DFT results

Crystal  Space group  Theory  Result
Al4GaZn4  I4/mmm, no. 139  r2SCAN meta-GGA  unscreened free-carrier plasma energy ħω_p 10.92 eV; minimum unscreened plasma energy over polarizations 10.62 eV; lowest-energy plasmon 14.39 eV; plasmonic FOM (−Re ε/Im ε) at 633 nm 0.78; total solar absorptance of an opaque surface 12 %; luminous transmittance of a 10 nm thick film 7 %
PrCuPb  P63/mmc  r2SCAN meta-GGA  unscreened free-carrier plasma energy ħω_p 2.64 eV; minimum unscreened plasma energy over polarizations 1.84 eV; total solar absorptance of an opaque surface 48 %; luminous transmittance of a 10 nm thick film 34 %; mean imaginary dielectric constant ε₂ due to interband transitions at wavelengths of 800 to 2500 nm 28
CeIrGeH  P-6m2  r2SCAN meta-GGA  unscreened free-carrier plasma energy ħω_p 3.86 eV; minimum unscreened plasma energy over polarizations 1.55 eV; lowest-energy plasmon 15.29 eV; plasmonic FOM (−Re ε/Im ε) at 633 nm 0.31; total solar absorptance of an opaque surface 43 %; luminous transmittance of a 10 nm thick film 33 %
In2AgBa4  I4/mmm, no. 139  r2SCAN meta-GGA  unscreened free-carrier plasma energy ħω_p 2.91 eV; minimum unscreened plasma energy over polarizations 2.79 eV; lowest-energy plasmon 8.66 eV; plasmonic FOM (−Re ε/Im ε) at 633 nm 0.42; total solar absorptance of an opaque surface 45 %; luminous transmittance of a 10 nm thick film 49 %
Ca2ZnAl2  C2/m  r2SCAN meta-GGA  unscreened free-carrier plasma energy ħω_p 3.67 eV; minimum unscreened plasma energy over polarizations 2.93 eV; lowest-energy plasmon 11.97 eV; plasmonic FOM (−Re ε/Im ε) at 633 nm 0.39; total solar absorptance of an opaque surface 38 %; luminous transmittance of a 10 nm thick film 29 %
Rh2NiTe2  Ibam, no. 72  r2SCAN meta-GGA  unscreened free-carrier plasma energy ħω_p 2.94 eV; minimum unscreened plasma energy over polarizations 2.54 eV; lowest-energy plasmon 19.27 eV; plasmonic FOM (−Re ε/Im ε) at 633 nm 0.02; total solar absorptance of an opaque surface 41 %; luminous transmittance of a 10 nm thick film 20 %
Zr2RhTe4  C2/m, no. 12  r²SCAN+rVV10  unscreened free-carrier plasma energy ħω_p 2.75 eV; minimum unscreened plasma energy over polarizations 2.29 eV; lowest-energy plasmon 18.18 eV; total solar absorptance of an opaque surface 51 %; luminous transmittance of a 10 nm thick film 38 %; spectral extent of optical hyperbolicity 0.00 eV
InTiHf2  I4/mmm, no. 139  r2SCAN meta-GGA  unscreened free-carrier plasma energy ħω_p 2.65 eV; minimum unscreened plasma energy over polarizations 1.69 eV; lowest-energy plasmon 14.87 eV; total solar absorptance of an opaque surface 43 %; luminous transmittance of a 10 nm thick film 21 %; spectral extent of optical hyperbolicity 0.00 eV